Within rev-vdW-DF2, substitutional Zn at the Ir site 0.6 Å below the Si-terminated IrSi(011) surface (lattice parameters b < a < c) (remark: this method missed its lab check on pure metals; reference state: a whole plane shifted sideways, so it may depend on the slab's size) is found to have a segregation energy (from the like site 3.5 Å deep, negative if this site is favored) of -0.25 eV.